Simulation summary

Q: What does DFT-LDA give for the (001) surface of CoAl (P213) (6.8 Å film) (remark: doubtful: it includes the strain energy of another functional's geometry)?
A: The surface energy is 2.46 J/m².

Q: What does r²SCAN give for the (110) surface plane of AuNb3 (P4/mmm) (film thickness 11.9 Å)?
A: The surface energy is 2.00 J/m².

Task: estimate the r²SCAN result for the (101) surface plane of Cu7Ag3 (P4/mmm) (film thickness 5.6 Å).
Answer: surface energy 1.49 J/m²

Q: What does N12 give for the (110) surface of Pt2ZnSi2 (C2/m) (4.1 Å film) (remark: doubtful: it includes the strain energy of another functional's geometry)?
A: The surface energy is 1.47 J/m².

Q: What does GGA-PBEsol give for the (110) surface plane of Al2Pd (Fm-3m) (film thickness 18.7 Å)?
A: The surface energy is 1.43 J/m².

Q: What does MACE-MPA-0 (machine-learned potential) give for the (10-11) surface of Ag7In6 (R-3m) (4.8 Å film)?
A: The surface energy is 0.54 J/m².

Q: What does GGA-PBEsol give for the (100) surface of CrRh8 (I4/mmm) (8.0 Å film)?
A: The surface energy is 2.88 J/m².

Task: estimate the PET-OMat-S (machine-learned potential) result for the (010) surface plane of In5Cl3I2 (C2/m) (film thickness 7.2 Å) (remark: doubtful: the cell's symmetry or starting geometry may have kept it from a lower structure).
Answer: surface energy 0.12 J/m²

Task: estimate the SevenNet-0 (machine-learned potential) result for the (001) surface plane of Al2IrLa (Cmcm) (film thickness 3.7 Å).
Answer: surface energy 1.24 J/m²

Task: estimate the HSEsol result for the (100) surface of Pd2Au8Al (C2/m) (20.7 Å film) (remark: doubtful: it includes the strain energy of another functional's geometry).
Answer: surface energy 1.45 J/m²

Q: What does optB88-vdW give for the (110) surface plane of RuTaTi4 (C2/m) (film thickness 11.6 Å) (remark: doubtful: it includes the strain energy of another functional's geometry)?
A: The surface energy is 2.40 J/m².

Q: What does HSE give for the (11-20) surface plane of Al4GaAg2 (R-3m) (film thickness 4.5 Å) (remark: doubtful: it includes the strain energy of another functional's geometry)?
A: The surface energy is 0.87 J/m².

Task: estimate the HSE result for the (110) surface plane of Al5NiPt2Ru2 (P4/mmm) (film thickness 6.4 Å) (remark: doubtful: it includes the strain energy of another functional's geometry).
Answer: surface energy 1.82 J/m²

Task: estimate the GGA-PBEsol result for the (11-20) surface plane of GeSi8C (R3m) (film thickness 5.6 Å).
Answer: surface energy 1.05 J/m²

Task: estimate the GGA-PBEsol result for the (0001) surface of NbMo6 (R-3m) (12.7 Å film).
Answer: surface energy 3.57 J/m²

Q: What does PET-OMAD-S (machine-learned potential) give for the (11-20) surface plane of Ti2CAs (R-3m) (film thickness 7.9 Å)?
A: The surface energy is 2.22 J/m².

Task: estimate the EAM (force field) result for the (010) surface plane of Ag5Au7 (C2/m) (film thickness 8.6 Å).
Answer: surface energy 1.23 J/m²

Q: What does HSE give for the (010) surface plane of Sc4BBr3Cl2 (C2/m) (film thickness 5.4 Å) (remark: doubtful: it includes the strain energy of another functional's geometry)?
A: The surface energy is 0.91 J/m².

Q: What does BEEF-vdW give for the (110) surface plane of MoWNb2 (P4/mmm) (film thickness 6.8 Å) (remark: doubtful: it includes the strain energy of another functional's geometry)?
A: The surface energy is 2.87 J/m².

Q: What does GGA-PBEsol give for the (100) surface plane of SnAg2Te3 (Cmc2_1) (film thickness 13.5 Å)?
A: The surface energy is 0.19 J/m².

Task: estimate the r2SCAN+D3(BJ) result for the (100) surface of Ti2Ag (I4/mmm) (4.4 Å film).
Answer: surface energy 2.33 J/m²

Q: What does GGA-PBEsol give for the (100) surface plane of Al3Ga7 (C2/m) (film thickness 14.8 Å)?
A: The surface energy is 0.81 J/m².

Q: What does HSE give for the (010) surface plane of TiY5N6 (C2/m) (film thickness 5.0 Å) (remark: doubtful: it includes the strain energy of another functional's geometry)?
A: The surface energy is 2.39 J/m².

Q: What does HSE12 give for the (11-20) surface of Cd3HgS2Se2 (R3m) (4.2 Å film) (remark: doubtful: it includes the strain energy of another functional's geometry)?
A: The surface energy is 0.25 J/m².